Calculated properties

HSE06 on r2SCAN geometries gives a Zn atom (bonded to 4 O and 1 H; to 4 O without the defect; 1.84 Å from the defect) at an O vacancy with one H 3.7 Å away (charge -1; as H on metal; the missing O was bonded to 1 Ga and 3 Zn; the metals nearest to the vacant site are Ga at 1.3 Å, Ga at 1.7 Å, Zn at 2.3 Å, Zn at 3.3 Å and Zn at 3.4 Å) in a-InGaZnO (In:Ga:Zn = 1:3:6) (remark: such values missed their lab check; a learned potential made the glass; metals trap two of the electrons, and in HSE06 such forms are almost never as stable as charge +1) a C_Q(⁶⁷Zn) of 24.0 MHz.
HSE06 on r2SCAN geometries predicts that a Zn atom (bonded to 4 O; 2.58 Å from the defect) at interstitial H (charge +1; as a hydroxyl; nearest metals Zn at 2.4 Å, Zn at 2.4 Å, Zn at 2.5 Å, Zn at 2.6 Å and Zn at 2.8 Å) in amorphous Ga-Zn oxide (Ga:Zn = 1:5) (remark: such values missed their lab check; a learned potential made the glass; includes a lasting rearrangement of the glass) has a C_Q(⁶⁷Zn) of -17.5 MHz.
DFT (r2SCAN) gives a Zn atom (bonded to 4 O; 3.00 Å from the defect) at interstitial H (charge +1; as a hydroxyl; nearest metals Zn at 2.4 Å, Zn at 2.5 Å, Zn at 2.6 Å, In at 2.7 Å and Zn at 3.0 Å) in a-In-Zn-O (cation ratio In:Zn = 1:2) (remark: such values missed their lab check; a learned potential made the glass) a C_Q(⁶⁷Zn) of 24.6 MHz and an EFG tensor asymmetry of 0.84.
HSE06 on r2SCAN geometries predicts that a Zn atom (bonded to 3 O; to 4 O without the defect; 2.26 Å from the defect) at an O vacancy holding one H (charge -1; as H on metal; the missing O was bonded to 1 In and 3 Zn; nearest metals Zn at 1.5 Å, Zn at 1.9 Å, In at 2.2 Å, Zn at 2.7 Å and Zn at 2.9 Å) in a-In-Zn-O (cation ratio In:Zn = 1:3) (remark: such values missed their lab check; a learned potential made the glass; it may ionize in a larger cell; metals trap two of the electrons, and in HSE06 such forms are almost never as stable as charge +1) has a C_Q(⁶⁷Zn) of 45.9 MHz.
LAK on r2SCAN geometries predicts that a Zn atom (bonded to 3 O at 1.85 to 2.00 Å) in amorphous Ga-Zn oxide (Ga:Zn = 1:2) (defect-free, quenched sample 4) (remark: such values missed their lab check; a learned potential made the glass) has a C_Q(⁶⁷Zn) of 51.5 MHz.
DFT (r2SCAN) predicts that a Zn atom (bonded to 4 O; 2.59 Å from the defect) at an O vacancy holding two H (charge +2; as one H on metal and a hydroxyl; the missing O was bonded to 2 Ga and 1 Zn; nearest metals Zn at 1.7 Å, Ga at 1.8 Å, Ga at 3.0 Å, Ga at 3.1 Å and Ga at 3.6 Å) in a-Ga-Zn-O (cation ratio Ga:Zn = 1:1) (remark: such values missed their lab check; a learned potential made the glass; includes a lasting rearrangement of the glass) has a C_Q(⁶⁷Zn) of -14.1 MHz and an EFG tensor asymmetry of 0.82.
LAK on r2SCAN geometries gives a Zn atom (bonded to 4 O; 3.65 Å from the defect) at an O vacancy holding one H (charge -1; as H on metal; the missing O was bonded to 4 Zn; nearest metals Zn at 1.9 Å, Zn at 1.9 Å, Zn at 2.0 Å, Zn at 2.5 Å and In at 3.0 Å) in a-In-Zn-O (cation ratio In:Zn = 1:5) (remark: such values missed their lab check; a learned potential made the glass; it may ionize in a larger cell; metals trap two of the electrons, and in HSE06 such forms are almost never as stable as charge +1) a C_Q(⁶⁷Zn) of 15.9 MHz.
LAK on r2SCAN geometries gives a Zn atom (bonded to 4 O at 1.89 to 2.00 Å) in a-InGaZnO (In:Ga:Zn = 2:1:3) (defect-free quenched configuration #5) (remark: such values missed their lab check; a learned potential made the glass) a C_Q(⁶⁷Zn) of -19.3 MHz.